Formula	Symmetry	System	Theory	Remark	E_surf [J/m2]	lab value
CaF2	Fm-3m	(111) surface, 15.7 Å film	DFT-r2SCAN	doubtful: it includes the strain energy of another functional's geometry	0.48	surface energy = 0.45 J/m² ((111) face, 298 K)